an extra Rh atom in amorphous Zr2Al2O7, charge +2, mean over cells' lowest sites by DFT-r2SCAN (remark: a learned potential made the glass) -> Bader charge of Rh 0.96 e, net spin moment 1 μB
4H-SiC (P63mc), O on C's site next to a vacancy of C, on the hexagonal site of C and the quasi-cubic site of C, net spin 0 μB at charge +2 and 1 μB at charge +1 by HISS + one-dimensional multiphonon theory with HSE06 coupling (remark: such values missed their lab check badly, and real capture can be far faster) -> direct multiphonon capture cross-section at 300 K (hole capture at charge +1) 8.6e-21 cm²
cubic La2O3, Br_O by DFT-r2SCAN -> Bader charge of the Br atom (defect charge +1) -0.70 e
a free-standing (-111) film of 3 cation layers cut from monoclinic (P21/c) HfO2, with 4 H2O taken up on each face per 44 Å² cell by HSE06 on r²SCAN+rVV10 geometries (remark: not checked against measurements; some molecules are loosely bound and turn easily; sensitive to the arrangement of H) -> magnitude of the difference between its faces' vacuum levels 0.00 eV
hydroxylated m-ZrO2(-111) at a bridging OH coverage of 4.5 nm⁻², Zn atom (bonded to 2 C, and to 2 O of the surface) of intact adsorbed ZnEt2, coverage 0.75 × 10¹⁴ cm⁻² by PBEsol ΔSCF on r²SCAN+rVV10 geometries (remark: its lab check passed, but had no case like this; its calibration, in a metal, may not carry over; a bond of the surface opens) -> core-level Zn 2p3/2 binding energy (from the vacuum level of the adsorbate-free surface, calibrated to one measured line) 1025.57 eV
rutile GeO2 (P42/mnm), As on Ge's site, net spin 1 μB at charge 0 and 0 μB at charge -1 by DFT-r2SCAN (remark: one charge is never the lowest (negative U); one charge would lose its carrier to a band; such values missed their lab check) -> relaxation energy (charge 0, from the geometry of charge -1) 1.01 eV, Huang Rhys factor (charge 0, from the geometry of charge -1) 19, effective phonon energy (charge 0, along the 0/-1 configuration coordinate) 43 meV, effective phonon energy (charge -1, along the 0/-1 configuration coordinate) 56 meV, emission width at 0 K (hole capture at charge -1) 0.64 eV
rutile SnO2 (P4_2/mnm), (In_Sn–Al_Sn) defect complex, charge -1, spin 1/2, about Cs symmetry, nucleus: Sn with 6 O at 2.01 to 2.18 Å, 2.18 Å from the atom with the most spin by DFT-HSE06 -> net spin on the atom (in its Voronoi cell) -0.006 electrons, net s spin on the atom (in its PAW sphere) -0.003 electrons, net p spin on the atom (in its PAW sphere) -0.007 electrons, net d spin on the atom (in its PAW sphere) -0.002 electrons, net f spin on the atom (in its PAW sphere) 0.001 electrons
B(CH2CH3)(CH3)2 + Zn(C2H5)2 → B(CH2CH3)2(CH3) + Zn(C2H5)(CH3) (gas-phase ligand exchange) by transition-state theory with Eckart tunneling on PW6B95-D3(BJ)//ωB97X-D3(BJ) (remark: not checked against measurements) -> log10 of the rate constant in cm³ molecule⁻¹ s⁻¹ (100 °C, high-pressure limit) -19.0, log10 of the rate constant in cm³ molecule⁻¹ s⁻¹ (200 °C, high-pressure limit) -18.5, log10 of the rate constant in cm³ molecule⁻¹ s⁻¹ (300 °C, high-pressure limit) -18.1, log10 of the rate constant in cm³ molecule⁻¹ s⁻¹ (400 °C, high-pressure limit) -17.8